First-principles data

We ran RPBE on r²SCAN geometries on dissolved K in Ru2Al3 (I4/mmm) (rich limits set by the pure elements or spontaneous vacancies, ignoring other compounds) (remark: the same calculation in r2SCAN missed its lab check; may not be converged with the cell's size; this route is in doubt) and found that its Q (V_Ru mechanism, equilibrium, Ru-rich, from the most stable site) is 5.48 eV and its equilibrium activation energy for diffusion by the Ru vacancy mechanism, relative to its most stable site (Al-rich limit) is 2.70 eV.